First-principles data

monoclinic hafnium oxide, Ir_Hf, net spin 1 μB at charge -4 and 0 μB at charge -5, in a metastable form at charge -4 by DD-r2SCAN (remark: it has rearranged away from the named sites; one charge is never the lowest (negative U); an unsure charge correction; the host also self-traps holes; such values missed their lab check) -> emission FWHM at 0 K for hole capture in charge state -5 0.49 eV
quartz (silica) [P3_221], F_i-H_i, net spin 1 μB at charge -1 and 0 μB at charge -2 by r2SCAN (remark: one charge is never the lowest (negative U); the pair isn't bound at some charges; such values missed their lab check) -> emission FWHM at 0 K for hole capture in charge state -2 0.65 eV
wurtzite gallium nitride [P6_3mc], Sn_Ga-V_Ga, net spin 2 μB at charge 0 and 1 μB at charge -1 by DD-r2SCAN (remark: such values missed their lab check) -> PL band width W(0 K) for electron capture by the 0 state 0.41 eV, emission FWHM at 0 K for hole capture in charge state -1 0.40 eV